Computed values

| compound | space group | system | method | result |
|---|---|---|---|---|
| Lu2AsBi | No. 166 | biaxial ε_∥ = +1.2%, (0001) plane | HISS | density of states within about 0.2 eV of the Fermi energy 0.088 states/eV per atom; strain energy per atom 2.885 meV/atom; ⟨σ_∥⟩ (tension positive) 1.506 GPa |
| Mg3HgSe4 | No. 215 | - | DD-r²SCANH+SOC | calculated min. direct gap 2.731 eV |